Calculated properties

HSE06-D3(BJ)//r²SCAN+rVV10 predicts that the reaction Hf(tfac)* + F* + Htfac(g) → Hf(tfac)2* + HF(g) (tfac = trifluoroacetylacetonate) at a top Hf atom (originally bonded to 6 F) on HfF₄(100) (1.52 nm² cell) (remark: not checked against measurements; a state may be metastable) has an energy of reaction for ligand uptake of -0.08 eV.

transition-state theory with Eckart tunneling on ωB97M-V//ωB97X-D3(BJ) predicts that the gas-phase oxidative addition PtCl2(CO)2 + H2S → PtH(SH)Cl2(CO)2 (remark: this method missed its lab check on rates; may be far slower at low pressure) has a common logarithm of the limiting high-pressure reaction probability per collision at 100 °C of -26.5, a common logarithm of the limiting high-pressure reaction probability per collision at 200 °C of -21.8, a common logarithm of the limiting high-pressure reaction probability per collision at 300 °C of -18.7 and a common logarithm of the limiting high-pressure reaction probability per collision at 400 °C of -16.5.

PBEsol predicts that intergranular diffusion of tantalum along the Σ5(310)[001] symmetrical tilt boundary of bcc molybdenum (remark: the same calculation in r2SCAN missed its lab check; may depend on the cell's width) has an E_m^[001] (Ta interstitial/interstitialcy) of 1.13 eV and an E_m^[13̄0] (Ta interstitial/interstitialcy) of 2.06 eV.

r²SCAN with HSE06 band edges gives interstitial C in β-Ga2O3 (C2/m) (remark: a lower state may be missing) a lowest value of q among the stable charge states of -2 e.

r²SCAN gives La on Zr's site next to interstitial H in monoclinic ZrO2 (P21/c) (charge 0, atom: O with 2 Zr at 1.99 to 2.10 Å and 1 La at 2.25 Å, 2.3 Å from the defect) an O Bader charge q (ground state) of -1.29 e and a change in O Bader charge relative to the perfect crystal of 0.01 e.

LDA predicts that a perovskite (BaZrO₃)_8 cell with Bi occupying 1 and Na occupying 1 of the Ba positions (lowest arrangement found, stress-free, space group Pm, pseudocubic axes a ≤ b ≤ c, single domain at 0 K and fixed strain) (remark: not checked against measurements; the cell is polar, so this may be a frozen ferroelectric's response) has an effective k value along b over ±1 MV/cm of 48.5, a P_ind along b (E = 1 MV/cm, stiffer sense) of 4.05 μC/cm², an energy-storage density W at E = 1 MV/cm (E ∥ b, stiffer polarity) of 2.01 J/cm³, an electric-field-induced polarisation under 1 MV/cm in the more polarisable sense of the b axis of 4.36 μC/cm² and a W_st (1 MV/cm, E ∥ b, softer sense) of 2.23 J/cm³.

ωB97X-D3(BJ) predicts that the transition state of the gas-phase silylation MoCl4 + Si2Cl6 → Mo(SiCl3)Cl3 + SiCl4 (triplet path) has a magnitude of the imaginary vibrational frequency of 74 cm^-1, a bond length d_Mo–Cl of the additional bond between the two reacting species of 2.56 angstrom, a Mayer bond order of the additional Mo–Cl bond between the two reactants of 0.48, a bond length d_Mo–Si of the additional bond between the two reacting species of 2.73 angstrom, a Mayer bond order of the additional Mo–Si bond between the two reactants of 0.49 and a bond length d_Cl–Si of the additional bond between the two reacting species of 2.79 angstrom.

r²SCAN predicts that cleavage through a sheet of Rh on Cu sites in the (100) plane of Cu (Fm-3m) (3.92 Rh per nm² or 1 per 4 primitive cells of the plane, neutral cell, cut between atomic planes 1.79 Å apart, with Rh on the relaxed surface after cleaving) has a Bader charge on Rh of -0.38 e, a d_min(Rh-Cu) of 2.527 angstrom and a vertical position of Rh with respect to the outermost host atom (positive outward) of 0.05 angstrom.

PBEsol predicts that hexagonal ZnO (P6₃mc) (wurtzite structure, under a constant hydrostatic pressure of 8 GPa, in tension along [2-1-10], other stresses relaxed, stress and strain counted from the hydrostatic state) has a σ_true at 1% tensile strain of 0.97 GPa, a σ_true at 2.5% tensile strain of 2.36 GPa, a σ_true at 5% tensile strain of 4.59 GPa, a σ_true at 7.5% tensile strain of 6.73 GPa, a σ_true at 10% tensile strain of 8.68 GPa and a σ_true at 12.5% tensile strain of 10.1 GPa.

RPBE//rev-vdW-DF2 predicts that the reaction SiH3CH3* → CH3* + SiH3* on Si-terminated TaSi2(10-12) precovered with 7.9 CH3 per nm² (1.53 nm² cell) (remark: the layer has a lower arrangement that the search missed; the barrier may be too high, as the path starts above the reactants' lowest state; the surface itself rearranges; counts from the reactant's rearranged layer; the top may be too high, as its layer is in a higher form than the reactant's; the clean surface's value is doubtful; further bonds break past the saddle) has a change in transition-state energy from the clean surface, with both energies relative to the gas of 2.15 eV.

transition-state theory on r²SCAN+rVV10 predicts that the reaction Si-OH + HBr → Si-Br + H2O of one molecule with one Si-OH bond in SiO₂ glass with six Si atoms per OH group (represented by Si₃₆O₇₅H₆) (at one 1.62 Å bond picked for a low product, with the attacked Si bonded to 4 O, and the leaving O to 1 H and 1 Si at an angle of 118° to the bond) (remark: not checked against measurements; the glass is a bond-switching model; may be several orders of magnitude too high; rough, as the saddle's unstable mode wasn't resolved; no tunnelling or back reaction) has a log10 of the rate constant in s⁻¹ from the pre-reaction complex at 25 °C of -12.3 and a reaction rate per bond at 25 °C in equilibrium with a gas reservoir at 1 bar (log10 of the value in s⁻¹) of -12.4.

r²SCAN+rVV10 predicts that one hafnium atom on an unsupported GaSe monolayer with one selenium vacancy on the upper side (at the transition state for passing through) (remark: the highest hop lies on one face, not in the crossing) has a signed height from the midplane of the layer, positive above of -3.64 angstrom, a Bader charge of Hf of 1.24 e, a Hirshfeld moment on Hf of 1.48 Bohr magnetons, a net spin moment of 2 Bohr magnetons, a shortest Hf–Se interatomic distance of 2.49 angstrom and a deformation energy of the sheet of 2.38 eV.

ωB97M-V//ωB97X-D3(BJ) predicts that gaseous Hf(OMe)4(SMe2) (name: (dimethyl sulfide)tetramethoxohafnium) (remark: not checked against measurements) has a first vertical ionization energy of 8.97 eV, an adiabatic ionization potential of 7.91 eV and an adiabatic EA (anion relaxes to weakly associated fragments) of 0.06 eV.

ωB97X-D3(BJ) predicts that gaseous Te(NEtMe)2⁺ (doublet, cation of: bis(ethylmethylamido)tellurium) (remark: the ion is at best metastable) has a zero point energy (ZPE) of 6.062 eV.

r²SCAN gives an In atom (bonded to 5 O; to 6 O without the defect; 2.79 Å from the defect) at an O vacancy with one H 2.1 Å away (charge -1; as H on metal; the missing O was bonded to 3 In and 1 Zn; the metals nearest to the vacant site are In at 1.6 Å, In at 1.8 Å, Zn at 2.4 Å, In at 2.8 Å and In at 3.5 Å) in amorphous phase of In-Ga-Zn-O with 10:1:1 cation stoichiometry (remark: not checked against measurements; a learned potential made the glass; it may ionize in a larger cell; metals trap two of the electrons, and in HSE06 such forms are almost never as stable as charge +1; without the cell's charged background, about 0.2 eV higher per unit of positive charge; with the core hole its sign may differ) a ΔE_B(In 1s, initial state) with respect to the pristine-film In average of -0.01 eV and an initial-state In 1s core-level binding energy shift relative to the same atom in the defect-free structure of 0.15 eV.

transition-state theory on r²SCAN+rVV10 with rev-vdW-DF2's prefactor predicts that a single Pd adatom on a clean TiN(111) slab terminated by Ti (remark: this method missed its lab check on barriers; the program warned about an electronic state; the slab's magnetism may be an artefact; only a scale, as the barrier is under 3 kT) has a hopping rate per path in the easiest direction at 250 °C of 7.4e+10 s⁻¹ and a hopping rate per path in the easiest direction at 400 °C of 1.4e+11 s⁻¹.

B3LYP-D4/C-PCM gives the first intermediate in the aqueous cleavage of the Ge-N bond of GeF3-NH2 (a cluster model of the oxidised surface of a nitride of Ge) by H3PO4 (3 further explicit waters, etchant at 1 mol/L, associative path; at this point: adduct) a Ge–N_LG distance (LG: leaving group) of 1.982 angstrom, a germanium–oxygen distance in the new bond of 1.796 angstrom and a ∠(new ligand–central atom–leaving group) of 92 degrees.

PBEsol gives a single Pb adatom on 1L-WSe₂ (remark: the same calculation in r2SCAN+rVV10 missed its lab check on barriers) a surface migration energy by the hopping mechanism, easiest direction of 0.192 eV.

RPBE gives phosphorus segregated at the Cu(111)∥Ti(0001) coincidence interface (one solute atom per 0.66 nm², matched at 4:3 surface cells, rotated by 30°, Ti strained by -0.6% and -0.6%) (remark: the same calculation in r2SCAN missed its lab check; an idealized interface, with no sites tried inside the Ti; the conductor would break within itself first) a Rice-Wang embrittlement energy per solute atom, signed negative for embrittlers and positive for cohesion enhancers, solute ending up on the Cu fracture surface of -0.14 eV.

r²SCAN+rVV10 predicts that a shorted capacitor of polar (Pca21) Hf0.5Zr0.5O2 (001) between TaN(001) electrodes (8 cation planes thick, ordered alloy, rock-salt TaN strained to fit the film, abrupt single-domain model, polarization counted from cubic fluorite) (remark: this method missed its lab check; the electrode is strained by up to 6.9%; includes any change in the interface's bonding) has a change in the interfacial barrier E_C − E_F on ferroelectric switching (P away from minus toward the electrode) of 0.52 eV and an eff. screening length of 0.047 angstrom.

HISS + one-dimensional multiphonon theory with HSE06 coupling gives a defect pair of F replacing O and a H interstitial defect (F(O)–Hᵢ) in alpha-Al₂O₃ (R3̄c) (net spin 1 μB at charge +3 and 0 μB at charge +2, in a metastable form at charge +3) (remark: the pair isn't bound at some charges; the repulsion is overstated; such values missed their lab check badly, and real capture can be far faster) a direct multiphonon hole capture cross-section at 300 K, charge state +2 of 6e-22 cm².

PBEsol predicts that interstitial Ni in HfSiO4 (I41/amd) (in the lowest form on its migration path) (remark: the supercell may bias an open shell's anisotropy; not checked against measurements) has a lowest eigenvalue of the elastic dipole tensor in charge state +2, with the Fermi level at the VBM (positive for lattice expansion) of 6.4 eV, a middle principal elastic dipole moment at charge +2, Fermi level at VBM (sign convention: positive expands the crystal) of 6.7 eV and a largest principal value of the elastic dipole tensor in charge state +2 with the Fermi level at the VBM (positive for lattice expansion) of 14.9 eV.

r²SCAN predicts that a Zn atom (neighbours O at 1.91, 1.96, 2.03 and 2.05 Å; nearest metal Zn at 2.80 Å) in amorphous GaZnO_x (Ga/Zn = 1/1) (defect-free, quenched sample 7) (remark: not checked against measurements; a learned potential made the glass) has a ΔE_B(Zn 1s, initial state) with respect to the pristine-film Zn average of -0.02 eV.

PBEsol ΔSCF on r²SCAN+rVV10 geometries predicts that a C atom (in C5H5Mn; bonded to H, 2 C and Mn; one of 5 alike) of the adsorbed product of the step O-H* + MnCp2 → O-Mn(C5H5)* + CpH on OH-terminated α-cristobalite SiO₂(101) bearing 4.9 single Si–OH groups per square nanometer (coverage 0.61 per nm²) (remark: its lab check passed, but had no case like this; the product may have lower forms) has a BE(C 1s) relative to E_vac of the surface prior to adsorption (single-line experimental calibration) of 289.84 eV.